We ran HSE06 on InPF₆ (space group R3̄) and found that its computed least direct gap is 5.87 eV.

We ran HSE06+D3 on BiAsS₃ (space group Pnma) and found that its computed least direct gap is 1.76 eV, its density is 5.71 g/cm³ and its energy above competing phases is 41 meV/atom.

When Pb₂TeBr₂ (space group Pnma) is calculated with HSEsol, the computed least direct gap is 1.99 eV, the computed band gap with spin-orbit coupling is 1.40 eV, the density is 7.24 g/cm³ and the energy above competing phases is 26 meV/atom.

We ran HSE06 on CaGa₂O₄ (space group P2₁/c) and found that its computed least direct gap is 4.88 eV and its computed band gap with spin-orbit coupling is 4.88 eV.

We ran r²SCAN+U on Ba₂CrVO₆ (space group P6₃/mmc) and found that its computed least direct gap is 1.12 eV.

We ran r²SCANh on HfV2O6 (space group C2/m) and found that its computed least direct gap is 2.25 eV, its computed band gap with spin-orbit coupling is 2.20 eV, its density is 5.14 g/cm³ and its energy above competing phases is 41 meV/atom.

When Ag₂HgO₂ (space group P4₃2₁2) is calculated with HSE06, the computed least direct gap is 1.46 eV, the computed band gap with spin-orbit coupling is 1.45 eV, the density is 8.61 g/cm³ and the energy above competing phases is 9 meV/atom.

We ran HSE06 on Sn2Te5 (space group C2/m) and found that its computed least direct gap is 0.95 eV.

We ran HSE06 on NaScO₂ (space group R3̄m) and found that its computed least direct gap is 3.31 eV.

We ran HSE06 on Rb₂Sn₂O₃ (space group R3̄m) and found that its computed least direct gap is 1.74 eV.

We ran HSE06 on Cs3NbO4 (space group Imm2) and found that its computed least direct gap is 4.76 eV, its computed band gap with spin-orbit coupling is 4.75 eV, its density is 4.27 g/cm³ and its energy above competing phases is 22 meV/atom.

When ScInS3 (space group Cmc21) is calculated with HSE06+D3, the computed least direct gap is 2.75 eV, the density is 3.80 g/cm³ and the energy above competing phases is 50 meV/atom.

We ran HSE06 on β-Li₃PO₄ and found that its computed least direct gap is 8.10 eV, its density is 2.50 g/cm³ and its energy above competing phases is -145 meV/atom. When it is measured, the density is 2.46 g/cm³ (lithiophosphate, measured specific gravity). When Li3PO4 (γ, Pnma) is measured, the band gap is 8.0 eV (single crystal).

When RbAu₂AsS₄ (space group I222) is calculated with HSE06, the computed least direct gap is 1.89 eV.

We ran HSE06 on Li2Ti3O7 (space group P21/m) and found that its computed least direct gap is 4.86 eV.

When ZnBeTe2 (space group I-42d) is calculated with HSE06, the computed least direct gap is 2.83 eV.